Q: What does HISS give for a missing Se atom in ZnSe (total spin moment of 0 μB in the +2 charge state and 1 μB in the +1 charge state) (remark: one charge is never the lowest (negative U); one vibration describes it poorly; such values missed their lab check)?
A: The Huang–Rhys factor S for relaxation in charge state +2 from the geometry of charge state +1 is 90, the ħΩ (charge +2, +2/+1 configuration coordinate) is 11 meV, the ħΩ (charge +1, +2/+1 configuration coordinate) is 11 meV and the spectral width of the emission at T = 0 K (h⁺ capture, initial q = +1) is 0.29 eV.

Q: What does DFT-HSE06 give for an As dopant on an O site in ZnO (total spin moment of 0 μB in the +5 charge state and 1 μB in the +4 charge state, with a metastable structure in the +5 charge state) (remark: it has rearranged away from the named sites; one charge is never the lowest (negative U); the same atoms are lower as another defect; an unsure charge correction; one vibration describes it poorly; from an extrapolated curve; such values missed their lab check)?
A: The Huang–Rhys factor S for relaxation in charge state +4 from the geometry of charge state +5 is 92.

Q: What does DD-r²SCAN give for F on O's site next to a vacancy of O in α-quartz SiO2 (P3221) (net spin 1 μB at charge 0 and 0 μB at charge -1, in a metastable form at charge 0) (remark: it has rearranged away from the named sites; one vibration describes it poorly; such values missed their lab check)?
A: The Huang–Rhys factor S for relaxation in charge state 0 from the geometry of charge state -1 is 110, the ħΩ (charge 0, 0/-1 configuration coordinate) is 22 meV, the Huang–Rhys factor S for relaxation in charge state -1 from the geometry of charge state 0 is 92, the ħΩ (charge -1, 0/-1 configuration coordinate) is 36 meV, the 0 K emission peak width (FWHM) for capture of a CBM electron by the 0 charge state is 0.55 eV and the spectral width of the emission at T = 0 K (h⁺ capture, initial q = -1) is 0.67 eV.

Q: What does DD-r²SCAN give for the H interstitial in cuprite (Cu2O) (total spin moment of 0 μB in the +1 charge state and 1 μB in the 0 charge state, with a metastable structure in the 0 charge state) (remark: one vibration describes it poorly; such values missed their lab check)?
A: The Huang–Rhys factor S for relaxation in charge state +1 from the geometry of charge state 0 is 39, the ħΩ (charge +1, +1/0 configuration coordinate) is 15 meV, the ħΩ (charge 0, +1/0 configuration coordinate) is 12 meV and the spectral width of the emission at T = 0 K (h⁺ capture, initial q = 0) is 0.14 eV.

Task: estimate the DD-r²SCAN result for a missing O atom adjacent to a C dopant on an O site in β-Ga2O3 (O sites with 4 Ga ligands, mean bond length 2.01 Å, and 3 Ga ligands, mean bond length 1.87 Å, net spin moment 0 μB when the charge is +2 and 1 μB when it is +1, metastable geometry at charge +1) (remark: one charge is never the lowest (negative U); one vibration describes it poorly; from an extrapolated curve; such values missed their lab check).
Answer: Huang–Rhys factor S for relaxation in charge state +1 from the geometry of charge state +2 66

Q: What does DFT-r2SCAN give for As on Al's site in wurtzite AlN (P63mc) (net spin 1 μB at charge +1 and 0 μB at charge 0) (remark: one charge is never the lowest (negative U); one vibration describes it poorly; such values missed their lab check)?
A: The Huang–Rhys factor S for relaxation in charge state +1 from the geometry of charge state 0 is 31, the ħΩ (charge +1, +1/0 configuration coordinate) is 41 meV, the Huang–Rhys factor S for relaxation in charge state 0 from the geometry of charge state +1 is 26, the ħΩ (charge 0, +1/0 configuration coordinate) is 45 meV, the 0 K emission peak width (FWHM) for capture of a CBM electron by the +1 charge state is 0.40 eV and the spectral width of the emission at T = 0 K (h⁺ capture, initial q = 0) is 0.51 eV.

Q: What does DD-r²SCAN give for the Pt interstitial in alpha-Al2O3 (total spin moment of 0 μB in the 0 charge state and 1 μB in the -1 charge state, with a metastable structure in the 0 charge state) (remark: one charge is never the lowest (negative U); one vibration describes it poorly; from an extrapolated curve; such values missed their lab check)?
A: The Huang–Rhys factor S for relaxation in charge state -1 from the geometry of charge state 0 is 92.

Task: estimate the DD-r²SCAN result for a F dopant on a Te site in CdTe (total spin moment of 1 μB in the 0 charge state and 0 μB in the -1 charge state) (remark: one charge is never the lowest (negative U); it has rearranged away from the named sites; one vibration describes it poorly; such values missed their lab check).
Answer: Huang–Rhys factor S for relaxation in charge state 0 from the geometry of charge state -1 76, ħΩ (charge 0, 0/-1 configuration coordinate) 7 meV, Huang–Rhys factor S for relaxation in charge state -1 from the geometry of charge state 0 58, ħΩ (charge -1, 0/-1 configuration coordinate) 12 meV and spectral width of the emission at T = 0 K (h⁺ capture, initial q = -1) 0.14 eV

Q: What does DFT-r2SCAN give for S on O's site in HfZrO4 (Pc) (on the O site with 2 Hf + 1 Zr neighbours at a mean 2.11 Å, net spin 0 μB at charge +2 and 1 μB at charge +1, in a metastable form at charge +1) (remark: one charge is never the lowest (negative U); one vibration describes it poorly; such values missed their lab check)?
A: The Huang–Rhys factor S for relaxation in charge state +2 from the geometry of charge state +1 is 33, the ħΩ (charge +2, +2/+1 configuration coordinate) is 54 meV, the Huang–Rhys factor S for relaxation in charge state +1 from the geometry of charge state +2 is 99 and the ħΩ (charge +1, +2/+1 configuration coordinate) is 26 meV.